| Crystal | Space group | Method | Result |
|---|---|---|---|
| Fe$_{3}$Rh intermetallic | No. 123 | DFT-r2SCAN | colour CIELAB (L*) 81; colour CIELAB (a*) 0.00; colour CIELAB (b*) 5; colour CIELAB (C*) 5 |
| YZrAu$_{6}$ intermetallic | No. 25 | DFT-r2SCAN | permittivity at 633 nm (ε1) -0.05; permittivity at 633 nm (ε2) 15 |